Computed values

DFT (r2SCAN) run on PdBeAs (space group F-43m, No. 216) finished: volume = 14.3 Å³ per atom
hybrid DFT (HSE06) run on baddeleyite-type TiO2 finished: calculated minimum direct band gap = 3.93 eV [experiment: TiO2 (anatase, I41/amd): smallest direct gap = 3.5 eV]
r2SCAN+rVV10 run on Y6PtBr10 (space group P-1) finished: calculated Kane energy parameter of the lowest vertical band-to-band transition = 0.37 eV
r2SCAN, from the optical spectrum run on PdCu2Al6 (space group P-62m, No. 189) finished: Drude plasma energy ħω_p = 6.72 eV
r2SCAN+rVV10 run on KMgCl3 (space group Pm-3m) finished: crystallographic density Dx = 2.34 g/cc, decomposition energy (negative if stable) = 24 meV/atom, cohesive energy of the solid = 3.60 eV per atom [experiment: KMgCl3 (phase not stated): density = 2.2 g/cm³]
r2SCAN+rVV10 run on K2InSb2 (space group Pnma, No. 62) finished: crystallographic density Dx = 3.86 g/cc, decomposition energy (negative if stable) = 26 meV/atom, cohesive energy of the solid = 2.52 eV per atom
DFT (r2SCAN) run on Li4NCl (space group R-3m, No. 166) finished: static εr = 9.0
r2SCAN+rVV10 run on ordered K1.5Na0.5PO3F (space group P-3m1, No. 164) finished: crystallographic density Dx = 2.74 g/cc, decomposition energy (negative if stable) = -10 meV/atom, cohesive energy of the solid = 4.78 eV per atom
r2SCAN+rVV10 run on HfBeB (space group P63/mmc, No. 194) finished: formation energy = -0.66 eV per atom
DFT (PBE) run on LiCaCu4 (space group P-6m2, No. 187) finished: crystallographic density Dx = 5.31 g/cc, decomposition energy (negative if stable) = 2 meV/atom, cohesive energy of the solid = 3.04 eV per atom, DOS at EF = 0.44 per eV per atom
DFT (r2SCAN) run on AuCd3 (space group P63cm, No. 185) finished: crystallographic density Dx = 10.64 g/cc, decomposition energy (negative if stable) = -16 meV/atom, cohesive energy of the solid = 1.83 eV per atom, DOS at EF = 0.20 per eV per atom [experiment: density = 10.88 g/cm³ (Cu3P type, X-ray density, X-ray diffraction)]
r2SCAN+rVV10 with independent particles and HSE06's gap run on CsAg3S2 (space group C2/m, No. 12) finished: ε∞ (IPA) = 6.49, polarization anisotropy of the absorption onset = 0.41 eV, photovoltaic efficiency limit for an absorber thickness of 500 nm = 30.9 %, α(589 nm) = 5.80 per μm
r2SCAN+rVV10 run on RbCl3 (space group P212121, No. 19) finished: net magnetization = 0.00 μ_B/atom
DFT (r2SCAN) run on KYO2 (space group P63/mmc, No. 194) finished: crystallographic density Dx = 4.15 g/cc, decomposition energy (negative if stable) = -138 meV/atom, cohesive energy of the solid = 5.68 eV per atom
DFT (r2SCAN) run on Pd2AuCdTl2 (space group Cmmm, No. 65), spin-unpolarized finished: crystallographic density Dx = 11.71 g/cc, cohesive energy of the solid = 3.00 eV per atom, DOS at EF = 0.54 per eV per atom
hybrid DFT (HSE06) run on TlOBr (space group R-3m, No. 166) finished: calculated minimum direct band gap = 1.26 eV
DFT (PBEsol) run on La2Ge2Te (space group R-3m, No. 166) finished: crystallographic density Dx = 6.76 g/cc, DOS at EF = 0.44 per eV per atom
r2SCAN with spin-orbit coupling run on KSrBi (space group P63/mmc, No. 194) finished: r²SCAN band gap including spin–orbit coupling = 0.19 eV
r2SCAN+rVV10 run on BaRuIrAs2 (space group I-4m2, No. 119) finished: formation energy = -0.81 eV per atom
hybrid DFT (HSE06) run on CuTlSi2P4 (space group I-4, No. 82) finished: formation energy = -0.17 eV per atom
hybrid DFT (HSE06) run on YAgO2 (space group P63/mmc) finished: calculated minimum direct band gap = 4.34 eV, crystallographic density Dx = 5.75 g/cc, decomposition energy (negative if stable) = -21 meV/atom
r2SCAN+rVV10 run on NaGaI3Br (space group P21/c, No. 14) finished: volume = 37.7 Å³ per atom
DFT (r2SCAN) run on Hf3N (space group R-3c, No. 167) finished: volume = 17.3 Å³ per atom
DFT (PBEsol) run on TiNbTlC (space group P-6m2, No. 187) finished: crystallographic density Dx = 9.74 g/cc, DOS at EF = 0.34 per eV per atom
r2SCAN+rVV10 run on Cu2ZrSeI4 (space group I4, No. 79) (remark: without LO-TO splitting) finished: highest optical phonon frequency at Γ = 208 cm-1
phonons alone in PBEsol, at 300 K run on La2Pd2GeAs (space group P-6m2, No. 187) finished: electron mean free path at room temperature = 3.2 nm
hybrid DFT (HSE06) run on RhIrBeB2 (space group P4/nmm, No. 129) finished: volume = 9.7 Å³ per atom
DFT (r2SCAN) run on KSnO2F (space group Pmma, No. 51) finished: net magnetization = 0.00 μ_B/atom
r2SCAN+rVV10 run on GeAsSe (space group P-3m1, No. 164) finished: formation energy = -0.15 eV per atom
DFT (r2SCAN) run on Sc2ReIn (space group P4/mmm, No. 123) finished: net magnetization = 0.00 μ_B/atom
r2SCAN, averaged at 300 K run on KBa2Ta3O10 (space group Amm2, No. 38) finished: average hole effective mass = 1.81 m₀
r2SCAN, of the electrons alone, at long wavelengths run on vacancy-ordered double perovskite Cs2TeI6 finished: double refraction = 0.000, refractive index = 2.285